DFT results

* YRu (P6₃/mmc): hybrid DFT (HSE06) theoretical E_g 0.00 eV
* HfPtNi₂ (P4/mmm): BEEF-vdW heat of formation -0.73 eV/atom